{"formula": "amorphous SiO2 with 4.1 OH per nm²", "case": "reaction O-[C5H13O2Si]* + MoCl5 → O-MoCl4* + [C5H13O2Si]Cl at a full inhibitor layer of trimethoxy(propyl)silane (bound by Si(nPr)(OMe)3 + H* → SiC5H13O2* + CH4O; 2.8 per nm²), 1.45 nm² cell", "xc": "r²SCAN+rVV10", "remark": "not checked against measurements; one patch of a glass that a learned potential made; the separated products may be too high; the slab has a lower form", "net reaction energy with reactants and products at infinite separation [eV]": -0.26}
{"formula": "the gas-phase oxidative addition Co(CO)3 + HCl → CoHCl(CO)3", "xc": "CCSD(T)//ωB97X-D3(BJ)", "remark": "the same calculation in ωB97M-V missed its lab check on transition metals' reaction enthalpies; a large T1 diagnostic; the path may end in a higher isomer of the product", "ΔH_r(T = 298 K) [kJ/mol]": -78.1}
{"formula": "MgO", "case": "substitutional P impurity at the O site", "xc": "G0W0 from r²SCAN + r²SCAN relaxation energies", "remark": "the host's gap may be too narrow; not converged with the cell's size; not checked against measurements", "acceptor ionization energy (0/1-) [eV]": 3.94}
{"formula": "zincblende Al0.75Sc0.25N with 8.33% Gd cation substitution", "case": "stress-free, one quasi-random Al32Sc12Gd4N48 cell", "xc": "DFT (PBEsol)", "remark": "not checked against measurements", "energy relative to the wurtzite phase [meV per formula unit]": 107.7}
{"formula": "CH3OH(ads) → CH3O(ads) + H(ads) on Mo(110) at a PhEt precoverage of 1.7 nm⁻²", "case": "1.75 nm² cell, PhEt: ethylbenzene", "xc": "RPBE//rev-vdW-DF2", "remark": "not checked against measurements; the search may have missed a lower arrangement of the layer", "ΔE of reaction with adsorbates at infinite separation [eV]": -1.35}
{"formula": "gas-phase reaction Zr(NHiPr)(NMe2)3 → Zr(NH2)(NMe2)3 + propene", "xc": "r²SCAN-D4//PBE0-D3(BJ)", "remark": "not checked against measurements", "298 K reaction enthalpy [kJ/mol]": 71.7}
{"formula": "the gas-phase dissociation ZrEtCl3 → ZrEtCl2 + Cl", "xc": "r²SCAN-D4//ωB97X-D3(BJ)", "remark": "not checked against measurements", "BDE at 0 K [eV]": 5.08}
{"formula": "reduced-density amorphous InGaZnO4 (ρ = 5.53 g cm⁻³)", "case": "O atom (bonded to 4 In at 2.09 to 2.21 Å), defect-free, quenched sample 7", "xc": "LAK on r²SCAN geometries", "remark": "such values missed their lab check; a learned potential made the glass", "NQCC C_Q for ¹⁷O [MHz]": -1.54}